Q: What does SCAN give for SnSSe (space group P3m1, trigonal) (uniaxial strain ε = +1.2% along [1$\bar{1}$00])?
A: The calculated E$_{g}$ (direct) is 1.194 eV.

Measurements on CsI (Pm-3m) find a band gap of 6.2 eV.
Q: What does GW (G0W0@PBE) give for NaCl-type cesium iodide?
A: The calculated E$_{g}$ (direct) is 6.154 eV.

Task: estimate the DFT-PBE result for HfSi$_{3}$O$_{8}$ (space group C2/m, monoclinic).
Answer: calculated E$_{g}$ (direct) 3.418 eV

Task: estimate the PBE0@PBE result for Al$_{6}$P$_{5}$As (space group P$\bar{4}$m2, tetragonal) (pressurized to 1 GPa).
Answer: calculated E$_{g}$ (direct) 2.822 eV